| Formula | Symmetry | Case | Theory | Energy difference ΔE with respect to the unstrained lattice [meV per atom] | avg. in-plane stress (+ = tension) [GPa] |
|---|---|---|---|---|---|
| CaCoNiGe₂ | I4̄m2 | -3% biaxial strain parallel to (001), zero out-of-plane strain | PET-OMat-S (machine-learned potential) | 17.76 | -6.200 |
| orthorhombic dichromium boride | - | +3.6% biaxial strain parallel to (001), zero out-of-plane strain | SevenNet-l3i5 (machine-learned potential) | 47.30 | 20.30 |